DFT results

The (100) surface of Rb2GeClBr3 (space group Immm) (7.8 Å film) was studied in PBEsol, where its IP equals 4.61 eV.
A neutral Mn-on-Ca antisite in a sheet of Ca2MnBr6 (27-atom cell) was studied in HSE06, where its IP equals 7.65 eV.
the ZnHgBe2Se4 (010) surface (space group Cm, no. 8) (slab thickness = 9.7 Å) was studied in PBEsol, where its IP equals 5.60 eV.
the BaI2O6 (010) surface (space group C2/c, no. 15) (slab thickness = 7.9 Å) was studied in HSE06, where its IP equals 7.48 eV.
Within SG4, the CdSbO2Cl (110) surface (space group P2_1/m, no. 11) (slab thickness = 6.6 Å) is found to have an IP of 6.27 eV.
The (010) surface of RbSb (space group P21/c) (10.7 Å film) was studied in PBEsol, where its IP equals 3.01 eV.
Within optPBE-vdW, a sheet of GaBNP is found to have an IP of 5.55 eV.
Within r2SCAN+D3(BJ), the (010) surface of InAl3P2As2 (space group Cm) (10.0 Å film) is found to have an IP of 5.66 eV.
Within HISS, the (010) surface of Mg2GeO4 (space group Pbam) (13.5 Å film) is found to have an IP of 8.30 eV.
Within r2SCAN, the CdPb2Se2Te (010) surface (space group Immm, no. 71) (slab thickness = 6.1 Å) is found to have an IP of 4.65 eV.
Within HSE06, the PtK2Sb2 (100) surface (space group Cmcm, no. 63) (slab thickness = 13.8 Å) is found to have an IP of 3.43 eV.
Within vdW-DF3-opt2, the (110) surface of Cs2AgGaCl6 (space group Fm-3m) (14.3 Å film) is found to have an IP of 6.66 eV.
Within HSEsol+SOC, the (100) surface of SrB2C2 (space group P4/mbm) (5.4 Å film) is found to have an IP of 4.65 eV.
The (11-20) surface of NaLiO2 (space group P63/mmc) (4.9 Å film) was studied in WC, where its IP equals 3.20 eV.
Within PBEsol+D3(BJ)-ATM+SOC, a (11-20) film of Al2InNAs2 (approximately 8 Å thick, indexed in the unit cell of the ordered structure) is found to have an IP of 5.32 eV.
the Sr2SbBr (110) surface (space group I4_1/amd, no. 141) (slab thickness = 9.2 Å) was studied in PBEsol, where its IP equals 3.63 eV.
the ZnMg2Te3 (010) surface (space group Cc, no. 9) (slab thickness = 20.1 Å) was studied in HSE06, where its IP equals 6.19 eV.
The (001) surface of SnGe2 (space group Cmcm) (3.4 Å film, hydrogen-capped) was studied in r2SCAN, where its IP equals 4.40 eV.
The (11-20) surface of PbSnPo2 (space group R-3m) (9.2 Å film) was studied in PBEsol, where its IP equals 4.37 eV.
Within PBEsol, a (100) film of Fr2SnI4 (about 12 Å thick (on the ordered crystal's own axes), with Cl for the outermost I) is found to have an IP of 4.65 eV.
A sheet of PbSnSSe (space group Pm) (2 layers) was studied in HSE06 (remark: doubtful), where its IP equals 5.27 eV.
Within HSEsol, the CdSrBaAs2 (100) surface (space group Cmc2_1, no. 36) (slab thickness = 9.0 Å) is found to have an IP of 3.93 eV.
S_Br in a sheet of RhBr3 (1 of 24 replaced) was studied in HISS (remark: doubtful), where its IP equals 7.75 eV.
The (010) surface of InAl2AsSb2 (space group Imm2) (6.5 Å film) was studied in PBEsol, where its IP equals 5.07 eV.
Within r2SCAN+SOC, the In2PAs (100) surface (space group Pca2_1, no. 29) (slab thickness = 3.6 Å) is found to have an IP of 5.58 eV.
Within PBEsol, a neutral Se vacancy (site 2 of 3) in a sheet of In2Ga2Se3Te (32-atom cell) (remark: doubtful) is found to have an IP of 5.56 eV.
Within vdW-DF-cx, a sheet of Sc2Bi2Sb2Te9 (space group Cm) (1 layer) is found to have an IP of 5.15 eV.
The (001) surface of K2NiCl4 (space group I4/mmm) (15.0 Å film) was studied in r2SCAN+rVV10, where its IP equals 5.45 eV.
A (11-20) film of Y2CF2 (about 7 Å thick (on the ordered crystal's own axes), with Lu for the outermost Y) was studied in HSE06, where its IP equals 3.65 eV.
Within r2SCAN, a sheet of HfSTe is found to have an IP of 5.12 eV.
Within r2SCAN+D3(BJ), the GaIn5P6 (100) surface (space group C2, no. 5) (slab thickness = 6.2 Å) is found to have an IP of 5.37 eV.
Within r2SCAN, the Li3ClI2 (100) surface (space group Imm2, no. 44) (slab thickness = 4.3 Å) is found to have an IP of 7.14 eV.